Calculated properties

## amorphous InGaZnO₄ (a-InGaZnO₄), Ga atom (bonded to 5 O; 3.80 Å from the defect) at an O vacancy holding one H (charge -1; as H on metal; the missing O was bonded to 1 In, 1 Ga and 1 Zn; nearest metals In at 1.9 Å, Ga at 2.1 Å, Zn at 2.1 Å, Ga at 2.8 Å and Ga at 3.2 Å)
r2SCAN results
remark: such values missed their lab check; a learned potential made the glass; it may ionize in a larger cell; metals trap two of the electrons, and in HSE06 such forms are almost never as stable as charge +1
nuclear quadrupole coupling constant C_Q of ⁷¹Ga: -17.8 MHz
asymmetry parameter η of the electric field gradient tensor: 0.71